Al1 As1 In2 N2 (Imm2, No. 44), (100)-oriented surface, 3.7-Å-thick slab
functional: SevenNet-0 (machine-learned potential)
specific surface energy: 0.47 J/m2